Computed values

formula & space group & system & functional & K_0 [GPa] \\
\hline
Ba3GeO & Pm-3m & on the lattice of Ba3SnO & DFT-r2SCAN & 33 \\
Sc4As2PSe & No. 123 & - & DFT-HSE06 & 97 \\